In2Ga3P3S3 (space group Cm) by HSE06 -> theoretical Eg^dir 1.91 eV, theoretical E_gap with SO coupling 1.91 eV, ρ_calc 4.13 g/cm3, energy above the lowest-energy combination of other phases 51 meV/atom
Ag3BO3 (space group R-3c, No. 167) by r²SCAN -> ΔHf -1.03 eV per atom
In2HfS3 (space group P21/m, No. 11) by a calculation of effective masses (r2SCAN on HSE06's structure, without spin-orbit coupling) -> electron density-of-states effective mass 0.78 m₀, valence-band DOS effective mass 0.58 m₀, direction-averaged hole mass 0.36 m₀, smallest splitting between the lowest and next conduction bands near the conduction band minimum 0.00 eV, m*e along the lightest axis 0.19 m₀, electron effective mass in the heaviest direction 1.25 m₀
In4Sb3N (space group P-43m, No. 215) by HSE06 -> theoretical bandgap 0.00 eV